SOGGA11 run on Sc₂GeO₄ [R3̄m] (remark: doubtful: it includes the strain energy of another functional's geometry) finished: E_form = -1.80 eV atom⁻¹